First-principles data

## intermetallic Ca3Mg2Ga [C2/m, #12], Al_{Ga} defect, 1 in 6
DFT-PBEsol results
electronic DOS in a window of about ±0.4 eV centered on the Fermi energy: 0.709 states/eV per atom

## intermetallic Ti3Ni [Imm2, #44], Co_{Ni} defect, 1 in 9
hybrid DFT (HSE06) results
electronic DOS in a window of about ±0.4 eV centered on the Fermi energy: 0.744 states/eV per atom

## MgPd7Sb2As2 [C2/m, #12], neutral B_{i} defect, 48-atom cell
r²SCAN+SOC results
electronic DOS in a window of about ±0.4 eV centered on the Fermi energy: 0.398 states/eV per atom

## Y5Ni2Bi [Fmmm], neutral Ni interstitial, 32-atom cell
hybrid DFT (HSE06) results
electronic DOS in a window of about ±0.4 eV centered on the Fermi energy: 0.703 states/eV per atom

## Mg2Rh5B2Ge [P4/mbm, #127]
optB88-vdW results
electronic DOS in a window of about ±0.4 eV centered on the Fermi energy: 0.237 states/eV per atom

## titanium gallium nitride (Ti4GaN2) [Cmcm, #63]
hybrid DFT (HSE06) results
electronic DOS in a window of about ±0.4 eV centered on the Fermi energy: 0.333 states/eV per atom

## intermetallic Ni6Au2Sn7Pb5 [Pm, #6]
DFT-PBEsol results
electronic DOS in a window of about ±0.4 eV centered on the Fermi energy: 0.430 states/eV per atom
enthalpy of mixing ΔH_mix from the R-3m end members Ni3AuSn6 and Ni3AuPb6: 15.52 meV atom⁻¹

## intermetallic HfMnPd14 [P4/mmm, #123], neutral Hf_{Pd} defect (site 2 of 5), 32-atom cell
DFT (r2SCAN) results
remark: doubtful: the average over energy may be far from the value at the Fermi level itself, and can even change the other way
electronic DOS in a window of about ±0.4 eV centered on the Fermi energy: 0.817 states/eV per atom

## intermetallic Ti2Ir13Rh [Amm2, #38], far pair
SCAN results
electronic DOS in a window of about ±0.4 eV centered on the Fermi energy: 0.728 states/eV per atom

## intermetallic Ba2PdCuAl6 [R-3m, #166]
DFT-PBEsol results
electronic DOS in a window of about ±0.4 eV centered on the Fermi energy: 0.319 states/eV per atom

## barium rhodium palladium antimonide (Ba2Rh3PdSb4) [P-4m2, #115], neutral V_{Sb} defect (site 3 of 3), 30-atom cell
DFT (r2SCAN) results
electronic DOS in a window of about ±0.4 eV centered on the Fermi energy: 0.541 states/eV per atom

## Ta3Nb5P8 [Cm]
hybrid DFT (HSE06) results
electronic DOS in a window of about ±0.4 eV centered on the Fermi energy: 0.134 states/eV per atom

## niobium molybdenum nitride (Nb2Mo3N5) [P-6m2, #187]
HISS results
electronic DOS in a window of about ±0.4 eV centered on the Fermi energy: 0.366 states/eV per atom

## Ti2TaB6 [P-31m], neutral Ti vacancy, 54-atom cell
DFT-PBEsol results
electronic DOS in a window of about ±0.4 eV centered on the Fermi energy: 0.179 states/eV per atom

## intermetallic Sr3PtSn3 [P-1, #2], neutral N_{i} defect, 28-atom cell
DFT-PBEsol results
electronic DOS in a window of about ±0.4 eV centered on the Fermi energy: 0.443 states/eV per atom

## intermetallic Hf4InSn [P4/mcc, #124], Nb_{Hf} defect, 1 in 16
HISS results
electronic DOS in a window of about ±0.4 eV centered on the Fermi energy: 0.416 states/eV per atom

## L12 Fe3Pt [Pm-3m, #221], Ru_{Pt} defect, 1 in 8
AM05 results
electronic DOS in a window of about ±0.4 eV centered on the Fermi energy: 1.253 states/eV per atom
spin polarisation in the vicinity of the Fermi level: -41.51 %
maximum local spin moment: 2.712 μ_B

## Ge7C [P-43m], neutral Ge vacancy (next to 1 C), 32-atom cell
optB88-vdW results
electronic DOS in a window of about ±0.4 eV centered on the Fermi energy: 0.255 states/eV per atom

## rhodium copper sulfide (Rh3Cu3S8) [R-3m, #166]
optB88-vdW results
electronic DOS in a window of about ±0.4 eV centered on the Fermi energy: 0.644 states/eV per atom

## titanium gold carbide (Ti3AuC) [Pm-3m, #221]
DFT (r2SCAN) results
electronic DOS in a window of about ±0.4 eV centered on the Fermi energy: 0.576 states/eV per atom

## calcium scandium copper oxide (Ca2ScCuO6) [Fm-3m, #225]
WC results
electronic DOS in a window of about ±0.4 eV centered on the Fermi energy: 0.441 states/eV per atom

## Hf3Ti3C2N4 [P4mm, #99], O_{N} defect (site 3 of 4), 1 in 16
hybrid DFT (HSE06) results
electronic DOS in a window of about ±0.4 eV centered on the Fermi energy: 0.210 states/eV per atom

## LaMo2Si2C [P4/mmm, #123]
r²SCAN+SOC results
electronic DOS in a window of about ±0.4 eV centered on the Fermi energy: 0.469 states/eV per atom

## magnesium scandium selenide (Mg3Sc4Se8) [C2/m, #12]
DFT (r2SCAN) results
electronic DOS in a window of about ±0.4 eV centered on the Fermi energy: 0.321 states/eV per atom